First-principles data

| formula | system | functional | remark | mobile-cation height above the midplane [Å] |
|---|---|---|---|---|
| single-layer AgBiP2Se6 with the CuInP2S6 structure | P↑, relaxed from a polar initial configuration | LDA | the same calculation in r2SCAN+rVV10 missed its lab check | 0.602 |